First-principles data

PBEsol on HSE06 geometries predicts that a Zn-on-In antisite defect in monoclinic IGZO (InGaZnO4) [P2/m, No. 10] (Ga and Zn ordered in rows, charge +1, spin 1, on the In site with 6 O at a mean 2.19 Å, about Cs symmetry, nucleus: Ga with 5 O at 1.87 to 2.16 Å, 3.92 Å from the atom with the most spin) (remark: the isotropic part lacks core polarization) has an isotropic hyperfine parameter a(⁶⁹Ga) of -6.64 MHz and a dipolar hyperfine coupling T(⁶⁹Ga) (A∥ = A_iso + 2T) of -0.12 MHz.
PBEsol predicts that YPd [Cmcm] (remark: not checked against measurements) has a squared Drude plasma frequency (ħω_p)² along a of 22.4 eV², a b-axis Drude plasma energy squared of 13.1 eV² and a squared Drude plasma frequency (ħω_p)² along c of 31.3 eV².
PBE0-D3(BJ)//ωB97X-D3(BJ) predicts that the process GaCl(OH)(g) + e⁻ → Ga(OH)(g) + Cl⁺(g) + 2e⁻ (remark: not checked against measurements) has a reaction threshold energy from thermochemistry at 0 K of 15.20 eV.
detailed balance with unit sticking on optB88-vdW//rev-vdW-DF2 gives AlCl3(ads) on CoAl(110) with Al/Co termination (remark: the same calculation in rev-vdW-DF2 missed its lab check on binding energies; some starts fell apart, so it may be short-lived) a log10 of the rate constant for desorption in s⁻¹ at 200 °C of -4.0, a log10 of the rate constant for desorption in s⁻¹ at 300 °C of -0.5 and a log10 of the rate constant for desorption in s⁻¹ at 400 °C of 1.9.
r²SCAN + transition-state theory with r²SCAN vibrations gives a missing Rh atom in orthorhombic Rh2Si [Pnma, No. 62] (remark: this method missed its lab check on diffusion in compounds) a log10 of the defect diffusion coefficient along the c axis in cm²/s at 300 °C of -14.6.
r²SCAN+rVV10 gives the TiN(100) surface carrying 16.8 adsorbed hydrogen atoms per nm², with no adsorbates beforehand (0.71 nm² slab cell) (remark: a rebuilt layer, which a real surface needn't reach) a mean q_Bader(N) before modification, lifted surface N bonded to 3 added H atoms of -1.78 e, a mean net Bader charge after modification, lifted surface N atoms bonded to 3 added H atoms of -1.19 e, an avg. N–Ti backbond length, pre-modification (only bonds left intact, raised surface N with 3 added H attached) of 2.120 angstrom and an average post-modification N–Ti bond distance over the unbroken backbonds of lifted surface N coordinated to 3 added H of 2.202 angstrom.
r²SCAN+rVV10 predicts that an anatase cell of 16 TiO2 units with calcium replacing 1 of the titanium atoms and 2 H in the interstices (lowest in energy of the arrangements tried, cell shape and volume relaxed, space group C2) (remark: not checked against measurements) has an ECN of Ca of 6, a maximum Ca displacement from the ideal position of 0.03 angstrom, a maximum O displacement from the ideal position of 0.61 angstrom, an average bond length dav of H of 0.970 angstrom, a shortest H–X bond (X = any bonded atom) of 0.970 angstrom and an ECN of H of 1.
RPBE//r²SCAN+rVV10 gives the reaction O-SiH2(NHtBu)* + H2O → O-SiH2(OH)* + tBuNH2 (co-reactant's ligand exchange; following O-H* + SiH2(NHtBu)2 → O-SiH2(NHtBu)* + tBuNH2; the grafted Si is bonded to one O of the surface) on amorphous SiO2 with 4.1 OH groups per square nanometer (in-plane supercell area 1.45 nm²) (remark: not checked against measurements; one patch of a glass that a learned potential made) a ΔE_ads before reaction (negative if bound) of -0.14 eV and a reaction energy from separated reactants to separated products of -0.59 eV.
ωB97X-D3(BJ) predicts that gaseous OsO4 (name: osmium tetroxide) has a Hirshfeld charge of the osmium atom of 0.97 e and a Hirshfeld net atomic charge on each oxygen of -0.24 e.
ωB97M-V//r²SCAN+rVV10 gives SiHCl3 on clean Ge(100)-p(2×2) with buckled dimers (coverage 0.78 per nm², reacted: split into SiHCl2 (on Ge) and Cl (on Ge), 1 Si-Cl bond opened) (remark: the same calculation in r2SCAN+rVV10 missed its lab check; other products may be lower) a reactive chemisorption energy, gas-phase reference (negative = exothermic) of -1.80 eV.
r2SCAN gives an unsupported nanowire of diameter 0.42 nm with its axis along [111], made of cubic cobalt monosilicide (CoSi) [P213, No. 198] (10 atoms per unit cell, composition Co5Si5) (remark: partly reconstructed from the ideal cut; a lower magnetic state may have been missed; magnetic here, unlike the bulk, perhaps spuriously) a largest local magnetic moment on any atom of 1.87 μ_B, a minimum local magnetic moment (negative if antiparallel to the largest) of -1.21 μ_B and a net magnetic moment per 10-atom cell (sum of atomic moments) of 3.16 μ_B.
r²SCAN on r²SCAN+rVV10 geometries gives a Hf atom (in C9H24HfN3; bonded to 3 N, and to 2 O of the surface) of the adsorbed product of the step O-H* + Hf(NEtMe)4 → O-Hf(NEtMe)3* + HNEtMe on hydroxylated m-HfO2(-111) slab with 2.3 singly coordinated and 2.3 bridge-bonded OH groups per nm² of surface (surface coverage 0.76 nm⁻²) (remark: the product may have lower forms) a ground-state partial charge on Hf from Bader analysis of 2.42 e, a Bader atomic charge q(Hf) in the core-hole final state, hole charge counted of 2.46 e and an extra electrons in the adsorbate's Bader volumes with the core hole relative to the ground state (overestimate of charge transfer) of 0.36.
RPBE gives a Ta interstitial in tetragonal ditantalum silicide (Ta2Si) [I4/mcm, No. 140] (remark: not checked against measurements; its lowest form is Ta on Si's site plus Si interstitial) an effective defect formation energy in the stoichiometric compound at 300 °C of 6.94 eV and a pairing energy (energy cost of separating the pair) for Ta on Si's site and Si interstitial of 1.35 eV.
r²SCAN-D4//ωB97X-D3(BJ) predicts that the gas-phase ion-pair formation e⁻ + GaMe2(iBu) → GaMe(iBu)⁺ + CH3⁻ + e⁻ (remark: not checked against measurements) has a reaction threshold energy from thermochemistry at 0 K of 8.81 eV.
r2SCAN predicts that interstitial Mg in cubic BAs [F-43m] has a magnesium Bader net charge at a total defect charge of +2 of 1.65 e and a magnesium Bader net charge at a total defect charge of +1 of 1.65 e.
transition-state theory on optB88-vdW//r²SCAN+rVV10 gives the reaction Hf(NO3)4 → HfN4O12* (with its ring open) at a full inhibitor layer of aniline (bound by aniline → C6H6N* + ½ H2; 5.4 per nm²), less one molecule per cell, on pristine Cu(111) (supercell area 1.48 nm², p_gas = 10 Pa) (remark: not checked against measurements; from a constrained structure, not a true saddle; the product can fall back, so it assumes a further step that takes 1 s; the top may be a constrained point on the way into the layer; with estimated vibrations) a log10(net TOF / s⁻¹) at 150 °C, without competing reactions of -17.6, a log10(net TOF / s⁻¹) at 250 °C, without competing reactions of -14.4 and a log10(net TOF / s⁻¹) at 350 °C, without competing reactions of -12.1.
transition-state theory on optB88-vdW//r²SCAN+rVV10 predicts that the reaction [C2H3O2]* + HfCp(OMe)3 → OMe* + [C2H3O2]Hf(C5H5)(OMe)2* (HfCp(OMe)3 = (cyclopentadienyl)trimethoxohafnium) at a full inhibitor layer of acetic acid (bound by AcOH → C2H3O2* + ½ H2; 7.4 per nm²) on pristine W(110) (supercell area 1.48 nm², p_gas = 10 Pa) (remark: not checked against measurements; from a constrained structure, not a true saddle; with estimated vibrations) has a log10 k_fwd (k_fwd in s⁻¹, adsorbed reactant) at 250 °C of -42.7.
ωB97M-V//ωB97X-D3(BJ) gives the gas-phase dissociation c-C4H3F5 → C4H3F4 (SMILES F[C]1CC(F)C1(F)F) + F (parent molecule: 1,1,2,2,3-pentafluorocyclobutane) (remark: not checked against measurements) a BDE(0 K) of 5.10 eV.
ωB97M-V//ωB97X-D3(BJ) gives the gas-phase dissociative ionization e⁻ + GeMe(OMe)2 → GeMe(OMe) + OCH3⁺ (rearranged) + 2 e⁻ (remark: not checked against measurements) a reaction threshold energy from thermochemistry at 0 K of 9.21 eV.
B2GP-PLYP-D3(BJ)//ωB97X-D3(BJ) predicts that gaseous CBr (name: bromomethylidyne radical) (remark: not checked against measurements) has a vertical ionization energy of 8.91 eV, an electron affinity at the fixed neutral geometry of 1.15 eV, an adiabatic electron affinity of 1.46 eV and a vertical detachment energy of the anion of 1.82 eV.
DD-r²SCAN predicts that an Al-for-Si substitution in sinoite (disilicon dinitride oxide) (total magnetic moment 2 μB for q = +1 and 1 μB for q = 0) (remark: such values missed their lab check) has an effective harmonic phonon energy of the q = +1 potential energy curve in the +1/0 configuration coordinate diagram of 64 meV, a Franck–Condon energy EFC in final charge state 0, from the ground-state geometry of initial charge state +1 of 1.19 eV, a S (q = 0, from the q = +1 geometry) of 15, an effective harmonic phonon energy of the q = 0 potential energy curve in the +1/0 configuration coordinate diagram of 74 meV and a PL band width W(0 K) for electron capture by the +1 state of 0.73 eV.
ωB97M-V//ωB97X-D3(BJ) gives the gas-phase dissociation GeMe3(OH)⁺ → GeMe2(OH) + CH3⁺ (remark: not checked against measurements) a dissociation energy at 0 K of 3.98 eV.
HSE06 + transition-state theory with a kT/h prefactor predicts that a Ge DB backed by three Ge atoms near the Ge(001)/SiO2 interface (0.7 Å into the Ge from interface 1, total charge +1, reaction: Ge-H + H in a bond of the channel → bare Ge + H2) (remark: one path at one site in one model; not checked against measurements) has a log10(kf/s⁻¹) with zero-point energy correction at 125 °C of 2.7, a log10(kf/s⁻¹) with zero-point energy correction at 400 °C of 7.1, a log10(k_rev/s⁻¹) with zero-point energy correction at 125 °C of 4.2 and a log10(k_rev/s⁻¹) with zero-point energy correction at 400 °C of 8.0.
rev-vdW-DF2 predicts that *C2H4 → *CH2CH + *H over Ir(111) has a r(C···H) of the scissile bond in the transition structure of 1.48 angstrom, an absolute value of the transition-state imaginary frequency, frozen slab of 682 cm⁻¹, a net atomic Bader charges summed over the adsorbate in the transition state of -0.15 e and a ZPE(TS) − ZPE(reactant state) of -0.14 eV.